Calculated properties

Q: What does GGA-PBEsol give for a substitutional vanadium impurity at the yttrium site (site 1 of 2) in cubic yttria (1 in 16)?
A: The net magnetic moment of the simulation cell (spin only) is 2 Bohr magnetons and the largest on-site spin moment is 1.649 Bohr magnetons.

Task: estimate the GGA-PBEsol result for Mn2Fe5Co (P3m1) (remark: without LO-TO splitting).
Answer: top zone-centre optical mode 326 cm-1

Q: What does GGA-PBEsol give for V substituting for Cr in Ti2CrIr (Fm-3m) (12.5% V)?
A: The DOS within ~0.4 eV of E_F is 0.892 states/eV per atom, the degree of spin polarisation around E_F is -31.58 %, the net magnetic moment of the simulation cell (spin only) is 5.936 Bohr magnetons and the largest on-site spin moment is 1.546 Bohr magnetons.

Task: estimate the GGA-PBEsol result for Mn2ReCdGe2 (Cccm).
Answer: mean atomic volume 16.4 A^3/atom

Q: What does GGA-PBEsol give for AuCu7 (Fm-3m)?
A: The DOS within ~0.4 eV of E_F is 0.318 states/eV per atom.

Q: What does HSE give for the (100) face of TaGeSb (P4/nmm) (7.4 Å film)?
A: The DOS within ~0.2 eV of E_F is 0.616 states/eV per atom.

Task: estimate the optPBE-vdW result for the (10-10) face of ZrAgAl (P-62m) (17.6 Å film).
Answer: DOS within ~0.2 eV of E_F 0.741 states/eV per atom

Q: What does GGA-PBEsol give for the (001) surface of BaTiS4 (C2/c) (11.1 Å film)?
A: The E_vac − E_VBM is 5.21 eV.

Task: estimate the r²SCAN result for Pd substituting for Ni (11-fold site) in Ni2Ge (P63/mmc) (1 in 24).
Answer: DOS within ~0.4 eV of E_F 0.556 states/eV per atom

Q: What does r²SCAN+D3(BJ) give for a substitutional gold impurity at the palladium site in PdNb2S4Se2 (C2/m) (1 in 5)?
A: The DOS within ~0.4 eV of E_F is 0.181 states/eV per atom.

Q: What does r²SCAN+rVV10 give for neutral antisite vanadium on the lanthanum sublattice in MgLa2VO6 (R-3) (30-atom cell, from the pure elements) (remark: doubtful: it includes the strain energy of another functional's geometry)?
A: The ΔE_f is 5.16 eV.

Task: estimate the r²SCAN result for a substitutional beryllium impurity at the gallium site (site 2 of 2) in α′-gallium(III) sulfide (Cc) (1 in 12).
Answer: substitution energy E_sub 0.58 eV

Q: What does r²SCAN+SOC give for the (010) face of Ru3GaAl2 (Cmmm) (12.6 Å film)?
A: The work function is 4.81 eV.

Task: estimate the LDA+U result for the (110) face of copper germanium selenide (Cmc21) (11.7 Å film).
Answer: E_vac − E_VBM 5.40 eV

Q: What does HSE give for Zr4Ta2Si5 (C2/m)?
A: The DOS within ~0.4 eV of E_F is 0.360 states/eV per atom.

Q: What does mTASK give for the (010) surface of Ag2SiTe3 (Cmc21) (7.6 Å film)?
A: The electron affinity (EA) is 3.35 eV.